DFT results

SrMgSe$_2$(11$\bar{2}$0) (R$\bar{3}$m), 10.3 Å slab | r2SCAN | electron affinity 2.3 eV
ScAlO$_3$ perovskite(100) (Pnma), 10.4 Å slab | LDA | electron affinity 3.6 eV